Simulation summary

| crystal | case | functional | remark | result |
|---|---|---|---|---|
| NO adsorbed on amorphous HfO2 with 6.7 F per nm² | coverage 0.84 per nm², intact | r2SCAN+rVV10 | one small patch, and a learned potential made the glass; the surface is metastable, as it has a lower form | surface preparation energy (distortion to the adsorption geometry) 0.05 eV; adsorbate distortion energy 0.01 eV; adsorbate-surface interaction energy E_int at the adsorbed geometry -0.62 eV; nonlocal dispersion contribution to the adsorption energy -0.11 eV; change in zero-point energy upon adsorption 0.04 eV; ω_max of the adsorbate (harmonic) 2002 cm^-1 |
| AlEt3 adsorbed on bare GaN(10-10) | coverage 1.01 per nm², intact | r2SCAN+rVV10 | at best metastable, as a reacted form is lower in r2SCAN+rVV10 | surface preparation energy (distortion to the adsorption geometry) 0.67 eV; adsorbate distortion energy 2.04 eV; adsorbate-surface interaction energy E_int at the adsorbed geometry -5.58 eV; nonlocal dispersion contribution to the adsorption energy -0.70 eV |